1. monoclinic CdHCl (P2₁/c): r2SCAN calculated direct band gap 2.22 eV
2. Ca2AlNbO6 (P21/c): r2SCAN calculated direct band gap 4.07 eV
3. monoclinic Na₃LaNd₂Te₆ (C2/m): HSE06 (remark: 4f levels left out) calculated direct band gap 2.30 eV, calculated Eg^SOC 1.55 eV, calculated minimum vertical band gap in the presence of SOC 2.18 eV
4. orthorhombic BaAuP (Cmcm): HSE06 calculated direct band gap 0.22 eV, calculated Eg^SOC 0.18 eV, calculated minimum vertical band gap in the presence of SOC 0.18 eV
5. tetragonal Na₂SrNp₂O₇ (I4/mmm): HSE06 calculated direct band gap 2.99 eV
6. trigonal CsYSeS (P3̄m1): HSE06 calculated direct band gap 3.41 eV, calculated Eg^SOC 2.41 eV, calculated minimum vertical band gap in the presence of SOC 3.31 eV
7. tetragonal Li₂GdHoF₈ (I4̄): HSE06 (remark: 4f levels left out) calculated direct band gap 10.13 eV
8. KMgAsI6 (P312): HSE06 calculated direct band gap 3.16 eV, calculated Eg^SOC 2.84 eV, calculated minimum vertical band gap in the presence of SOC 2.87 eV
9. Ba2LuTaO6 (Fm-3m): HSE06 calculated direct band gap 5.05 eV, calculated Eg^SOC 4.96 eV, calculated minimum vertical band gap in the presence of SOC 4.96 eV
10. monoclinic Hg₃O₂Cl₂ (P2₁/c): HSE06 calculated direct band gap 1.34 eV, calculated Eg^SOC 1.28 eV, calculated minimum vertical band gap in the presence of SOC 1.28 eV
11. RbMgAlS3 (Cmcm): HSE06 calculated direct band gap 4.07 eV, calculated Eg^SOC 4.07 eV
12. orthorhombic Al₂GeO₄ (Ama2): HSE06 calculated direct band gap 5.43 eV, calculated Eg^SOC 5.32 eV
13. monoclinic Ba₆Te₃SeS₂ (C2/m): r2SCAN+rVV10 calculated direct band gap 2.23 eV, calculated Eg^SOC 1.68 eV
14. BaCa2MoN4 (Pmn21): r2SCAN calculated direct band gap 2.83 eV
15. orthorhombic Fr₂TeS₂ (Cmc2₁): r2SCAN+rVV10 calculated direct band gap 1.53 eV, calculated Eg^SOC 1.49 eV, calculated minimum vertical band gap in the presence of SOC 1.52 eV
16. tetragonal SrSO₄ (I4₁/a): HSE06 calculated direct band gap 8.16 eV, calculated Eg^SOC 7.97 eV